Calculated properties

Within PBEsol+SOC, Ce1 Cl6 Cs2 [#225] is found to have a calculated smallest direct gap of 1.727 eV.
WO3 [P4/nmm] (+4.5% shear strain between [100] and [001]) was studied in r2SCAN50, where its calculated smallest direct gap equals 4.726 eV. Experimentally, unstrained WO3 (P21/c) has a smallest direct gap of 3.5 eV (direct optical gap, photoelectrochemical).
Within vdW-DF3-opt1, ScIn2Ga2N5 [R3m] is found to have a calculated smallest direct gap of 0.550 eV.
Within HSE06, Au1 Ga1 S2 [#122] (keeping the AgGaS₂ lattice) is found to have a calculated smallest direct gap of 1.041 eV and a median optical transition energy of 6.174 eV.